GaAu3Pd4 [I4/mmm, No. 139]
functional: r²SCAN+rVV10
current spin polarization P (majority minus minority): 0.00 %
rms group velocity of electrons at the Fermi energy: 7.86 10⁵ m/s
smallest unscreened plasma frequency for any polarisation direction: 4.05 eV
resistivity × mean free path (ρλ): 24.3 10⁻¹⁶ Ω m²
product of bulk resistivity and mean free path along the most favourable axis: 23.5 10⁻¹⁶ Ω m²
worst-axis ρλ product: 24.7 10⁻¹⁶ Ω m²

In3Se4 [R-3m, No. 166]
functional: r²SCAN
current spin polarization P (majority minus minority): 0.00 %
smallest unscreened plasma frequency for any polarisation direction: 1.03 eV
ħω_p (largest principal component): 3.97 eV
resistivity × mean free path (ρλ): 39.8 10⁻¹⁶ Ω m²
product of bulk resistivity and mean free path along the most favourable axis: 27.5 10⁻¹⁶ Ω m²
worst-axis ρλ product: 361.9 10⁻¹⁶ Ω m²

Ta2S [Pbcm, No. 57]
functional: r²SCAN
current spin polarization P (majority minus minority): 0.00 %
smallest unscreened plasma frequency for any polarisation direction: 1.32 eV
ħω_p (largest principal component): 1.94 eV
resistivity × mean free path (ρλ): 47.9 10⁻¹⁶ Ω m²
product of bulk resistivity and mean free path along the most favourable axis: 36.2 10⁻¹⁶ Ω m²
worst-axis ρλ product: 67.8 10⁻¹⁶ Ω m²

In3Te2 [R-3m, No. 166]
functional: r²SCAN+rVV10
current spin polarization P (majority minus minority): 0.00 %
rms group velocity of electrons at the Fermi energy: 8.64 10⁵ m/s
smallest unscreened plasma frequency for any polarisation direction: 3.53 eV
resistivity × mean free path (ρλ): 22.5 10⁻¹⁶ Ω m²
product of bulk resistivity and mean free path along the most favourable axis: 19.4 10⁻¹⁶ Ω m²
worst-axis ρλ product: 32.8 10⁻¹⁶ Ω m²

AlSr2 [C2/m, No. 12]
functional: r²SCAN
current spin polarization P (majority minus minority): 0.00 %
smallest unscreened plasma frequency for any polarisation direction: 1.90 eV
ħω_p (largest principal component): 2.60 eV
resistivity × mean free path (ρλ): 32.5 10⁻¹⁶ Ω m²
product of bulk resistivity and mean free path along the most favourable axis: 25.6 10⁻¹⁶ Ω m²
worst-axis ρλ product: 41.4 10⁻¹⁶ Ω m²

CrB-type VB
functional: r²SCAN
current spin polarization P (majority minus minority): 0.00 %
smallest unscreened plasma frequency for any polarisation direction: 3.51 eV
ħω_p (largest principal component): 4.44 eV
resistivity × mean free path (ρλ): 13.5 10⁻¹⁶ Ω m²
product of bulk resistivity and mean free path along the most favourable axis: 11.9 10⁻¹⁶ Ω m²
worst-axis ρλ product: 17.9 10⁻¹⁶ Ω m²

In2Ag3Ba2 [Cmcm, No. 63]
functional: r²SCAN
current spin polarization P (majority minus minority): 0.00 %
smallest unscreened plasma frequency for any polarisation direction: 2.85 eV
ħω_p (largest principal component): 3.53 eV
resistivity × mean free path (ρλ): 25.1 10⁻¹⁶ Ω m²
product of bulk resistivity and mean free path along the most favourable axis: 22.5 10⁻¹⁶ Ω m²
worst-axis ρλ product: 28.5 10⁻¹⁶ Ω m²

Zn4YCa [Imm2, No. 44]
functional: r²SCAN
current spin polarization P (majority minus minority): 0.00 %
smallest unscreened plasma frequency for any polarisation direction: 4.00 eV
ħω_p (largest principal component): 4.81 eV
resistivity × mean free path (ρλ): 14.6 10⁻¹⁶ Ω m²
product of bulk resistivity and mean free path along the most favourable axis: 12.6 10⁻¹⁶ Ω m²
worst-axis ρλ product: 16.3 10⁻¹⁶ Ω m²

Bi3PbIn4 [I4/mcm, No. 140]
functional: r²SCAN
current spin polarization P (majority minus minority): 0.00 %
smallest unscreened plasma frequency for any polarisation direction: 2.38 eV
ħω_p (largest principal component): 4.38 eV
resistivity × mean free path (ρλ): 23.1 10⁻¹⁶ Ω m²
product of bulk resistivity and mean free path along the most favourable axis: 17.9 10⁻¹⁶ Ω m²
worst-axis ρλ product: 54.2 10⁻¹⁶ Ω m²

RhMg2Ge [P63/mmc, No. 194]
functional: r²SCAN+rVV10
current spin polarization P (majority minus minority): 0.00 %
rms group velocity of electrons at the Fermi energy: 8.51 10⁵ m/s
smallest unscreened plasma frequency for any polarisation direction: 1.52 eV
resistivity × mean free path (ρλ): 16.8 10⁻¹⁶ Ω m²
product of bulk resistivity and mean free path along the most favourable axis: 11.8 10⁻¹⁶ Ω m²
worst-axis ρλ product: 108.6 10⁻¹⁶ Ω m²

La3Bi2Se [P-3m1]
functional: r²SCAN
current spin polarization P (majority minus minority): 0.00 %
smallest unscreened plasma frequency for any polarisation direction: 2.10 eV
ħω_p (largest principal component): 3.07 eV
resistivity × mean free path (ρλ): 34.5 10⁻¹⁶ Ω m²
product of bulk resistivity and mean free path along the most favourable axis: 28.6 10⁻¹⁶ Ω m²
worst-axis ρλ product: 58.3 10⁻¹⁶ Ω m²

Pb3TlSe4 [Pm-3m, No. 221]
functional: r²SCAN+rVV10
current spin polarization P (majority minus minority): 0.00 %
rms group velocity of electrons at the Fermi energy: 4.60 10⁵ m/s
smallest unscreened plasma frequency for any polarisation direction: 2.22 eV
resistivity × mean free path (ρλ): 49.4 10⁻¹⁶ Ω m²
product of bulk resistivity and mean free path along the most favourable axis: 49.4 10⁻¹⁶ Ω m²
worst-axis ρλ product: 49.4 10⁻¹⁶ Ω m²

Ru2CeSi2 [I4/mmm, No. 139]
functional: r²SCAN+rVV10
current spin polarization P (majority minus minority): -48 %
rms group velocity of electrons at the Fermi energy: 3.30 10⁵ m/s
smallest unscreened plasma frequency for any polarisation direction: 2.70 eV
resistivity × mean free path (ρλ): 18.0 10⁻¹⁶ Ω m²
product of bulk resistivity and mean free path along the most favourable axis: 12.0 10⁻¹⁶ Ω m²
worst-axis ρλ product: 24.0 10⁻¹⁶ Ω m²

VTi4N4 [I4/m, No. 87]
functional: r²SCAN
current spin polarization P (majority minus minority): -18 %
smallest unscreened plasma frequency for any polarisation direction: 3.50 eV
ħω_p (largest principal component): 3.51 eV
resistivity × mean free path (ρλ): 15.9 10⁻¹⁶ Ω m²
product of bulk resistivity and mean free path along the most favourable axis: 15.7 10⁻¹⁶ Ω m²
worst-axis ρλ product: 16.0 10⁻¹⁶ Ω m²

Ag3Pd4 [Immm, No. 71]
functional: r²SCAN
current spin polarization P (majority minus minority): 0.00 %
smallest unscreened plasma frequency for any polarisation direction: 4.67 eV
ħω_p (largest principal component): 6.33 eV
resistivity × mean free path (ρλ): 11.4 10⁻¹⁶ Ω m²
product of bulk resistivity and mean free path along the most favourable axis: 7.4 10⁻¹⁶ Ω m²
worst-axis ρλ product: 17.3 10⁻¹⁶ Ω m²

Al4PdTi3 [P4/mmm, No. 123]
functional: r²SCAN
current spin polarization P (majority minus minority): 0.00 %
smallest unscreened plasma frequency for any polarisation direction: 3.70 eV
ħω_p (largest principal component): 4.04 eV
resistivity × mean free path (ρλ): 13.2 10⁻¹⁶ Ω m²
product of bulk resistivity and mean free path along the most favourable axis: 12.0 10⁻¹⁶ Ω m²
worst-axis ρλ product: 16.2 10⁻¹⁶ Ω m²